Compound & Case & Method & Remark & Tensile stress at 12.75% strain [GPa] & Tensile stress at 13.5% strain [GPa] & Tensile stress at 15% strain [GPa] \\
\hline
F substituting for Cu at the Σ5 (310)[001] symmetric tilt grain boundary in fcc Cu & one F atom per 0.20 nm² of boundary, pulled along its normal at 0 K with the lateral lattice held, 40-site bicrystal 3.6 Å across at its narrowest with boundaries 12 Å apart, strain counted from the clean bicrystal's length, tension positive & RPBE & not fully relaxed; a rearranged structure's, as it has already given way in part & 5.1 & 5.6 & 3.9 \\